Computed values

* methylated amorphous SiO2 (a model of SiOCH), with 2.8 Si-CH3 and 1.4 OH per nm², reaction O-H* + Ir(acac)3 → O-Ir(acac)2* + Hacac (Ir(acac)3 = tris(acetylacetonato)iridium) at a full inhibitor layer of (dimethylamino)trimethylsilane (bound by SiMe3(NMe2) + H* → SiC3H9* + C2H7N; 0.7 per nm²), 1.45 nm² cell: ωB97M-V//r2SCAN+rVV10 (remark: not checked against measurements; crowded by its periodic images; one patch of a glass that a learned potential made; the slab may have a lower form) surface reaction barrier starting from the adsorbed state 2.41 eV
* otherwise clean Si(111)-2×2 with adatoms, reaction Br* + H* → HBr(g) (recombinative desorption) at an adatom and the nearest rest atom (Si-Br and Ge-H), 1.54 nm² cell: r2SCAN+rVV10 (remark: this method missed its lab check on barriers; the saddle may be that of another motion) barrier height 1.88 eV, activation energy of the reverse reaction starting from the adsorbed products 0.01 eV, overall barrier height, largest energy difference between any state and a later, higher one, counting desorption 2.27 eV
* Cl-terminated Si(100)-(2×1) (one Cl per dimer atom), etch step (*Si)2(*SiCl)Si• + NF3(g) → (*Si)2(*SiCl)SiF + NF2(g) (the dangling bond taking F from NF3), 1.18 nm² surface cell: rev-vdW-DF2//r2SCAN+rVV10 (remark: r2SCAN+rVV10 missed its lab check on barriers; semilocal DFT tends to lower or remove radicals' barriers) E_act (adsorbed reactants → TS) 0.03 eV, transition state energy E_TS referenced to the free reactants -0.13 eV, reverse barrier height measured from the adsorbed product state 2.94 eV, overall activation barrier including desorption (largest uphill energy difference from any state to a later one) 0.12 eV
* a-Al2O3 (7.2 OH/nm²), reaction C3H9OSi* + H2 → C3H10OSi + H* at a full inhibitor layer of (diethylamino)trimethylsilane (bound by SiMe3(NEt2) + H* → SiC3H9* + C4H11N; 2.7 per nm²), 1.11 nm² supercell: rev-vdW-DF2//r2SCAN+rVV10 (remark: r2SCAN+rVV10 missed its lab check on layers' densities and losses; one patch of a glass that a learned potential made; the slab has a lower form) surface reaction barrier starting from the adsorbed state 1.67 eV, ΔE_TS (vs. separated reactants) 1.62 eV, ΔE_rxn (separated reactants → adsorbed products) 0.99 eV, reaction energy from the separated reactants to the separated products 2.09 eV, by-product desorption energy 1.09 eV
* amorphous Si3N4 film surface with NH2 and NH site densities of 4.3 and 4.3 nm⁻², respectively, reaction N-H* + Ru(EtCp)(dmpd) → N-Ru(EtCp)* + Hdmpd (Ru(EtCp)(dmpd) = (2,4-dimethylpentadienyl)(ethylcyclopentadienyl)ruthenium) at a full inhibitor layer of butanal (bound by butanal → C4H8O*; 0.9 per nm²), 1.16 nm² supercell: optB88-vdW//r2SCAN+rVV10 (remark: not checked against measurements; crowded by its periodic images; from a constrained structure, not a true saddle; its edge-sharing tetrahedra may be unusually reactive; one patch of a glass that a learned potential made; the slab has a lower form) surface reaction barrier starting from the adsorbed state 1.48 eV
* amorphous HfO2 with 6.7 OH per nm², reaction OH* + pyrrole → NC4H4* + H2O, 1.19 nm² cell: r2SCAN+rVV10 (remark: this method missed its lab check on barriers; an approximate top, which may be no true saddle; one patch of a glass that a learned potential made) surface reaction barrier starting from the adsorbed state 0.55 eV, ΔE_TS (vs. separated reactants) -0.34 eV
* H-terminated Ge(100)-(2×1) with one H per dimer atom, reaction Ge-H* + WF6 → Ge-WF5* + HF (ligand exchange on a hydrogen-ended surface), 1.28 nm² surface cell: HSE06-D3(BJ)//r2SCAN+rVV10 with a ωB97M-V cluster correction (remark: not checked against measurements) barrier height referenced to the adsorbed state 1.84 eV, relative energy of the transition state (zero = separated reactants) 1.45 eV, activation energy of the reverse reaction starting from the adsorbed products 1.00 eV, overall barrier height, largest energy difference between any state and a later, higher one, counting desorption 1.84 eV
* clean (-111)-oriented slab of monoclinic ZrO2, etch step *ZrF + HF(g) → *ZrF-F + H (on 1 O) (HF splitting its H-F bond; once the site has reacted with 1 HF), 1.33 nm² surface cell: ωB97M-V//r2SCAN+rVV10 (remark: not checked against measurements; a higher saddle may lie on the way; the saddle covers only a later part of the step) barrier height measured from the initial state of the reaction path 0.06 eV, apparent activation barrier relative to the separated reactants -1.45 eV, highest overall barrier between any state and a later state on the energy profile 0.06 eV